Formula & Space group & Method & Result \\
\hline
trigonal TlHg₂SbF₆ & P3̄1m, No. 162 & r2SCAN+rVV10 & formation energy per atom -1.89 eV/atom \\
monoclinic IrReAs₂Te₂ & P2₁, No. 4 & r2SCAN+rVV10 & crystal density 10.70 g cm⁻³; cohesive energy 4.76 eV/atom \\
cubic Pb₂MgReO₆ & Fm3̄m, No. 225 & DFT (r2SCAN) & site magnetic moment (max.) 0.48 μ_B; spontaneous magnetization 0.09 T; Fermi-level spin polarization magnitude 96 %; energy of the lowest non-ferromagnetic order relative to the ferromagnetic state 9 meV per magnetic atom \\
cubic RhCu₇Be₈ & Pm3̄m, No. 221 & phonons alone in r2SCAN, at 300 K & mean free path of conduction electrons at room temperature with the r2SCAN meta-GGA 9.0 nm \\